GaGe₂SbTe₅ in P3m1, #156 by DFT (PBE) -> DOS near EF (about ±0.2 eV) 0.290 states/eV per atom
CdCoO2 in R-3m, +1.2% biaxial strain in the (0001) plane by DFT (PBEsol) (remark: doubtful: the average over energy may be far from the value at the Fermi level itself, and can even change the other way) -> DOS near EF (about ±0.2 eV) 1.023 states/eV per atom
indium antimonide InSb in Pmmn, #59 by WC -> DOS near EF (about ±0.2 eV) 0.444 states/eV per atom, average electron speed at the Fermi level 10.37 10⁵ m/s
WReS2Se2 in P-6m2 by DFT (LDA) -> DOS near EF (about ±0.2 eV) 0.369 states/eV per atom